Calculated properties

We ran r2SCAN+rVV10 with HSE06 band edges on hexagonal C(0001)/o-Zr$_{3}$N$_{4}$(100) (remark: this method failed a lab check: a barrier's change between two metals on one substrate) and found that its n-type SBH is 1.35 eV and its p-type SBH is 0.601 eV.